Simulation summary

| Compound | Symmetry | System | Method | Remark | Result | lab value |
|---|---|---|---|---|---|---|
| TiAl<sub>3</sub> | I4/mmm, tetragonal | Cl trapped at a vacancy of Al, the lowest of the inequivalent Al sites | r2SCAN | not checked against measurements | log₁₀(N<sub>vac</sub>/N<sub>host</sub>) for a trapped Cl fraction of 0.5 at T = 100 °C -67.1; log₁₀(N<sub>vac</sub>/N<sub>host</sub>) for a trapped Cl fraction of 0.5 at T = 400 °C -37.5; log₁₀(N<sub>vac</sub>/N<sub>host</sub>) for a trapped Cl fraction of 0.5 at T = 800 °C -23.7 | - |
| baddeleyite-type HfO<sub>2</sub> | - | Si<sub>O</sub> center, on the 4e site with 3 Hf + 1 O neighbours at a mean 2.19 Å | DD-RSH-CAM | - | closest silicon–oxygen distance, charge state 0 1.76 Å; Si dopant offset from the lattice site at q = 0 1.29 Å; closest silicon–hafnium distance, charge state -2 2.43 Å; Si dopant offset from the lattice site at q = -2 1.29 Å; closest silicon–hafnium distance, charge state -3 2.44 Å; Si dopant offset from the lattice site at q = -3 1.30 Å | - |
| amorphous SiO2 with 4.1 OH per nm² | - | band of the Si-O stretch of OH bonded to Si (mixed with the motion of the slab's own bonds; symmetric Si-O stretch of OH bonded to Si; the lower in wavenumber of 2 such; one mode per cell) at the reacting site after the step O-H* + SiMe3Cl → O-SiMe3* + HCl, 1.5 nm² cell | rev-vdW-DF2 | such values missed their lab check in r2SCAN+rVV10; one small patch, and a learned potential made the glass; the product may have lower forms | harmonic frequency 922 cm^-1 | - |
| Ru monomer on Mo(110) with a quarter of the first-layer atoms replaced by Co | - | - | PBEsol | the same calculation in r2SCAN+rVV10 missed its lab check on metal adatoms; the added element's arrangement is assumed | ΔE<sub>ads</sub> from the free atom (negative = exothermic) -7.211 eV | - |
| gaseous MoF4(OH) | - | name: tetrafluoro(hydroxo)molybdenum | ωB97M-V//ωB97X-D3(BJ) | - | anion energy change on optimisation from the neutral molecule's geometry -0.65 eV | - |
| diamond cubic Si | Fd-3m | interstitial Co, net spin 2 μB at charge +1 and 1 μB at charge 0 | DD-r²SCAN | the spin is unsure | trap level E<sub>t</sub> − E<sub>v</sub> (1+/0) 0.99 eV; trap depth E<sub>c</sub> − E<sub>t</sub> (1+/0) 0.16 eV | Si (Fd-3m): defect level above the valence band 0.31 eV (for Co, donor, assigned to interstitial Co, site assignment unconfirmed) |
| Ru monomer on Co(0001) with a quarter of the first-layer atoms replaced by Ge | - | - | RPBE | not checked against measurements; functionals disagree on its spin; the added element's arrangement is assumed | hopping barrier along the easiest diffusion direction 0.203 eV; adatom–surface atom exchange barrier, E<sub>ex</sub> 0.617 eV | - |
| amorphous phase of In-Ga-Zn-O with 2:1:1 cation stoichiometry | - | O atom (bonded to 2 In, 1 Ga and 1 Zn; 3.89 Å from the defect) at an O vacancy holding two H (charge +2; as one H on metal and a hydroxyl; the missing O was bonded to 1 In, 1 Ga and 2 Zn; nearest metals In at 1.8 Å, Zn at 2.0 Å, Zn at 2.2 Å, Ga at 2.4 Å and Zn at 3.6 Å) | r2SCAN | not checked against measurements; a learned potential made the glass; without the cell's charged background, about 0.2 eV higher per unit of positive charge; with the core hole its sign may differ | initial-state oxygen 1s core-electron binding energy minus its mean value in the film without defects 0.25 eV; O 1s BE shift (initial state only, same atom, defective minus pristine) 0.12 eV | - |
| perovskite phase of SrSnO<sub>3</sub> | - | (110) film at 0% biaxial strain, space group Pnma | r²SCAN+rVV10 | not checked against measurements; functionals give different space groups | strain-induced energy change ΔE from the zero-stress state -0.1 meV per formula unit; average in-plane stress (tensile positive) 0.0 GPa | - |
| amorphous InGaZnO<sub>4</sub> with a low mass density of 4.75 g cm⁻³ | - | Ga atom (bonded to 4 O; 2.39 Å from the defect) at interstitial H (charge -1; as a hydroxyl; nearest metals Ga at 2.4 Å, In at 2.5 Å, In at 2.6 Å, In at 2.8 Å and Ga at 3.0 Å) | HSE06 on r²SCAN geometries | such values missed their lab check; a learned potential made the glass; it may ionize in a larger cell; metals trap two of the electrons, and in HSE06 such forms are almost never as stable as charge +1; the sign means little, as η is near 1 | nuclear quadrupole coupling constant C_Q of ⁷¹Ga -12.7 MHz | - |
| 5-layer stack of WSe2 in AbA CaC BcB CbC BcB stacking | - | sites lettered from the bottom, anions in capitals | rev-vdW-DF2 | not checked against measurements | average electrostatic potential at the atoms of layer 2 relative to those of layer 1 (layers numbered from the bottom) 61.9 mV; average electrostatic potential at the atoms of layer 3 relative to those of layer 2 (layers numbered from the bottom) 52.5 mV; average electrostatic potential at the atoms of layer 4 relative to those of layer 3 (layers numbered from the bottom) 0.5 mV; average electrostatic potential at the atoms of layer 5 relative to those of layer 4 (layers numbered from the bottom) -9.7 mV | - |
| In-Ga-O in the amorphous phase (In:Ga at. ratio 1:1) | - | O atom (neighbours Ga at 1.79 Å (which has 4 O), Ga at 1.89 Å (3 O), Ga at 2.00 Å (5 O); 2.77 Å from the defect) at an O vacancy holding one H (charge +1; as H on metal; the missing O was bonded to 2 In and 2 Ga; nearest metals In at 2.2 Å, Ga at 2.4 Å, Ga at 2.4 Å, In at 2.8 Å and Ga at 3.4 Å) | r2SCAN | such values missed their lab check; a learned potential made the glass | ¹⁷O quadrupolar coupling constant C_Q 6.05 MHz; η (EFG) 0.63 | - |